With r2SCAN+rVV10, we obtain for C22H13ClN2 in #2 an effective hole mass 5° away from the [1−10] direction of 1.2 m₀ and a m_h at 18° to [001] of 7.4 m₀.
With r2SCAN+rVV10, we obtain for (C6H10O4N2)Cl2 in #2 an effective hole mass 31° away from the [101] direction of 7.0 m₀, an effective hole mass 3° away from the [10−1] direction of 11 m₀ and a hole effective mass at 3° from the normal to the ac plane of 44 m₀.
Calculations on AlAgP2S6 in #43 with r²SCAN yield an effective hole mass along the crystallographic c axis of 1.6 m₀, a hole effective mass along the b axis of 5.1 m₀ and a hole eff. mass (a direction) of 10 m₀.
Calculations on PuScLi2Se4 in #10 with r²SCAN yield a hole effective mass along the b axis of 0.26 m₀, a m_h at 2° to [001] of 0.78 m₀ and a hole effective mass at 2° from the normal to the bc plane of 17 m₀.
Calculations on Na4TeO5 in P-1 with r²SCAN yield an effective mass of holes at 9° to the b-axis of 12 m₀, a hole effective mass at 7° from the normal to the bc plane of 23 m₀ and an effective hole mass 19° away from the [011] direction of 37 m₀.
Calculations on BeBa2Sb2 in #72 with r2SCAN+rVV10 yield a hole eff. mass (a direction) of 0.33 m₀, an effective hole mass along the crystallographic c axis of 0.60 m₀ and a hole effective mass along the b axis of 1.1 m₀.
With r²SCAN, we obtain for KAlSiO4 in P31c a hole effective mass in the ab plane of 7.7 m₀ and an effective hole mass along the crystallographic c axis of 1.2 m₀.
With r2SCAN+rVV10, we obtain for VAlTe2O8 in #14 a m* of holes at 9° from the a-axis of 5.8 m₀, a hole effective mass along the b axis of 8.6 m₀ and a hole effective mass m_h* at 9° from the (001) normal of 10 m₀.
Calculations on Sr4As3 in #55 with r2SCAN+rVV10 yield a hole eff. mass (a direction) of 0.42 m₀, a hole effective mass along the b axis of 1.6 m₀ and an effective hole mass along the crystallographic c axis of 1.8 m₀.
Calculations on ZrCrO4 in #1 with r2SCAN+U yield an effective hole mass 19° away from the [1−10] direction of 4.8 m₀, an effective hole mass 20° away from the [110] direction of 9.5 m₀ and a hole effective mass m_h* at 10° from the (001) normal of 35 m₀.
Calculations on KGeH2F8 in #2 with r²SCAN yield an effective hole mass 10° away from the [1−1−1] direction of 23 m₀ and an effective hole mass 13° away from the [1−11] direction of 38 m₀.
With r2SCAN+U, we obtain for CaMn3(CO3)4 in R32 a hole effective mass in the ab plane of 10 m₀ and an effective hole mass along the crystallographic c axis of 5.6 m₀.
Calculations on KH2PO4 in #43 with r²SCAN yield a hole eff. mass (a direction) of 9.4 m₀, an effective hole mass along the crystallographic c axis of 18 m₀ and a hole effective mass along the b axis of 40 m₀.
Calculations on BaCa2C2O6F2 in #63 with r²SCAN yield an effective hole mass along the crystallographic c axis of 2.0 m₀, a hole eff. mass (a direction) of 9.5 m₀ and a hole effective mass along the b axis of 15 m₀.
Calculations on CrGaF5 in #15 with r2SCAN+U yield an effective hole mass along the crystallographic c axis of 34 m₀ and a hole effective mass along the b axis of 46 m₀.
With r²SCAN, we obtain for V2CrNa3S6 in #12 a hole effective mass along the b axis of 1.2 m₀, a m* of holes at 5° from the a-axis of 1.5 m₀ and a hole effective mass m_h* at 5° from the (001) normal of 2.5 m₀.